DFT results

Formula & Space group & Case & Theory & Result \\
\hline
HfTa2NbN4 & P3m1 & (11-20) surface, 6.0 Å film & HSE06 & work function φ 4.01 eV \\
Cd4HgSeTe4 & I-4 & - & PET-OMat-S+D3(BJ) (machine-learned potential) & enthalpy of formation -0.33 eV atom⁻¹ \\
MoV2 & - & thin film exposing the (110) face, about 11 Å thick, with Si for the outermost V & HSE12s & near-Fermi-level density of states (DOS, window half-width ≈ 0.2 eV) 0.496 states/eV per atom \\
TiPtGa & P63/mmc & - & HSEsol & theoretical E_gap 0.00 eV \\